First-principles data

Within DD-RSH-CAM, the B interstitial (B(i)) in alpha-BeO (remark: a lower state may be missing; the host's gap may be too wide; this method missed its lab check) is found to have a transition level above valence band (+1/0) of 6.80 eV, a transition level below conduction band (+1/0) of 4.88 eV, a transition level above valence band (0/-1) of 8.13 eV, a transition level below conduction band (0/-1) of 3.55 eV, a transition level above valence band (-1/-3) of 8.88 eV and a transition level below conduction band (-1/-3) of 2.80 eV.
an adatom of Ti on free-standing monolayer 2H-WS2 was studied in dielectric-dependent range-separated hybrid r²SCAN (remark: such values missed their lab check), where its transition level above valence band (+2/+1) equals 0.47 eV, its transition level below conduction band (+2/+1) equals 2.46 eV and its transition level relative to the vacuum level (+2/+1) equals -5.96 eV.
a-In2O3:O_i (at a site where it rests at charge 0 as a peroxide ion, with O bonded to In at 2.13 Å, In at 2.32 Å, and O bonded to In at 2.18 Å, In at 2.20 Å, In at 2.47 Å) was studied in HSE06 hybrid DFT (remark: a learned potential made the glass; not checked against measurements, and a related check on crystals missed; one site in one model), where its transition level above valence band (0/-2) equals 0.96 eV.
Within DD-RSH-CAM, a Ga dopant on a Hf site (GaHf) in ZrHfO4 (P-1, triclinic) (an ordered alloy) (remark: not converged with the cell's size; the carriers may be the host's own; a charge may not be stable; this method missed its lab check) is found to have a transition level above valence band (-1/-2) of 6.11 eV and a transition level below conduction band (-1/-2) of 0.41 eV.
Within HISS, a missing P atom (VP) in ZB InP (net spin 0 μB at charge +1 and 1 μB at charge 0) (remark: one charge is never the lowest (negative U); this method missed its lab check) is found to have a transition level above valence band (+1/0) of 1.47 eV and a transition level below conduction band (+1/0) of 0.26 eV.
Cu interstitial in a-GeO2 (mean over cells' lowest sites) was studied in r²SCAN+rVV10 on r²SCAN geometries (remark: not checked against measurements; a learned potential made the glass), where its transition level above valence band (+2/+1) equals 1.19 eV, its transition level above valence band (+1/0) equals 3.19 eV and its transition level above valence band (0/-1) equals 3.20 eV.
An oxygen divacancy (VO–VO) in sapphire (Al2O3) (in its lowest form at each charge) was studied in r2SCAN meta-GGA (remark: not checked against measurements), where its transition level above valence band (+2/+1) equals 2.90 eV, its pressure coefficient of the transition level's height above the valence band (+2/+1) equals -19 meV/GPa and its pressure coefficient of the transition level's depth below the conduction band (+2/+1) equals 69 meV/GPa.
Cd on W's site in free-standing monolayer 2H-WSe2 was studied in dielectric-dependent range-separated hybrid r²SCAN (remark: such values missed their lab check), where its transition level above valence band (+1/0) equals 0.46 eV, its transition level below conduction band (+1/0) equals 2.12 eV, its transition level relative to the vacuum level (+1/0) equals -5.31 eV, its transition level above valence band (0/-1) equals 1.28 eV, its transition level below conduction band (0/-1) equals 1.29 eV and its transition level relative to the vacuum level (0/-1) equals -4.48 eV.
The Ar interstitial (Ar(i)) in Al7InN8 (Cm, monoclinic) (an ordered alloy) was studied in DD-RSH-CAM (remark: the carriers may be the host's own; a lower state may be missing; this method missed its lab check), where its transition level above valence band (+2/+1) equals 1.01 eV, its transition level below conduction band (+2/+1) equals 4.21 eV, its transition level above valence band (+1/0) equals 2.60 eV and its transition level below conduction band (+1/0) equals 2.63 eV.
The P interstitial (P(i)) in m-ZrO2 was studied in G₀W₀@r²SCAN + r²SCAN relaxation energies (remark: a lower state may be missing; the host's gap may be too narrow; not converged with the cell's size; not checked against measurements), where its transition level above valence band (+3/+1) equals 3.19 eV and its transition level above valence band (-1/-3) equals 4.43 eV.
an extra Ga atom in amorphous AlN (mean over cells' lowest sites) was studied in r²SCAN+rVV10 on r²SCAN geometries (remark: not checked against measurements; a learned potential made the glass; charge or spin leaves the guest in some cells), where its transition level above valence band (+1/0) equals 2.16 eV.
Within r²SCAN+rVV10, Nb_Mo + H adatom pair in a suspended 2H-MoTe2 monolayer (remark: the same atoms are lower as another defect; such values missed their lab check) is found to have a transition level above valence band (0/-1) of 1.45 eV, a transition level below conduction band (0/-1) of -0.28 eV and a transition level relative to the vacuum level (0/-1) of -3.63 eV.
Within HSE06 hybrid DFT, interstitial B in C (Fd-3m) (remark: a lower state may be missing; the guest may have taken a host atom's site; the host's gap may be too narrow; this method missed its lab check) is found to have a transition level above valence band (+1/0) of 1.31 eV, a transition level below conduction band (+1/0) of 3.99 eV, a transition level above valence band (0/-1) of 2.56 eV, a transition level below conduction band (0/-1) of 2.74 eV, a transition level above valence band (-1/-2) of 4.98 eV and a transition level below conduction band (-1/-2) of 0.32 eV.
Within HSE06 hybrid DFT, nitrogen incorporated in place of oxygen in an amorphous oxide of In, Ga and Zn in the atomic ratio 1:1:2 (at an O site originally bonded to Ga at 1.79 Å, Ga at 1.85 Å, Zn at 1.94 Å) (remark: a learned potential made the glass; not checked against measurements, and a related check on crystals missed; one site in one model) is found to have a transition level above valence band (+1/-1) of 1.62 eV.
Within r²SCAN+rVV10, an adatom of H on free-standing monolayer MoS2 (2H) under 2% biaxial compression (remark: such values missed their lab check) is found to have a transition level above valence band (+1/0) of 0.99 eV, a transition level below conduction band (+1/0) of 1.04 eV, a transition level relative to the vacuum level (+1/0) of -5.11 eV, a transition level above valence band (0/-1) of 1.82 eV, a transition level below conduction band (0/-1) of 0.21 eV and a transition level relative to the vacuum level (0/-1) of -4.29 eV.
an extra Sb atom in organosilicate glass (SiCOH) whose bridges are one-quarter CH2 (mean over cells' lowest sites) was studied in HSE06 on r²SCAN geometries (remark: not checked against measurements; the glass is a bond-switching model; inside a band), where its transition level above valence band (+3/+2) equals -0.08 eV.